We ran hybrid DFT (HSE06) on Zn_Ga (site 2 of 3) in orthorhombic La₂IrPt₃Ga₄ (C222) (1 of 12 replaced) and found that its density of states within about 0.4 eV of the Fermi energy is 0.461 states/eV per atom.
When a monoclinic Y₂ScZr₃N₆(0 1 0) slab (C2/m) (4.9 Å thick layer) is calculated with DFT (r2SCAN), the WF is 2.63 eV.
When a neutral Se vacancy (site 2 of 3) in TaWSe3Te (Imm2) (24-atom cell, from the pure elements) is calculated with PET-OMat-S (machine-learned potential) (remark: doubtful: it includes the strain energy of another functional's geometry), the defect formation enthalpy ΔHf is 3.35 eV.
When tetragonal Ca₆VS₄O₄ (I4/mmm) is calculated with SCAN+rVV10, the density of states within about 0.4 eV of the Fermi energy is 0.185 states/eV per atom, the spin polarisation in the vicinity of the Fermi level is 100 % and the largest atomic spin magnetic moment is 1.041 Bohr magnetons.
When Ge_Pb in pyrite-type lead(IV) oxide (25% Ge doping) is calculated with hybrid DFT (HSE06), the calculated largest Eg near the Fermi energy is 1.571 eV and the calculated electronic gap between occupied and empty levels is 0.268 eV. In experiments on undoped PbO2 (β, P42/mnm), the optical gap is 1.7 eV.
When ZrNb2VN4 (Pmm2) is calculated with SCAN+rVV10, the density of states within about 0.4 eV of the Fermi energy is 0.387 states/eV per atom.
When orthorhombic Ta₂WMo₅ (Fmmm) is calculated with r²SCAN+D3(BJ)-ATM+SOC, the density of states within about 0.4 eV of the Fermi energy is 0.459 states/eV per atom.
We ran DFT (r2SCAN) on monoclinic PdAgF₄ (C2/c) and found that its lattice constant a is 7.329 Å, its b-axis length is 10.78 Å and its c is 5.549 Å.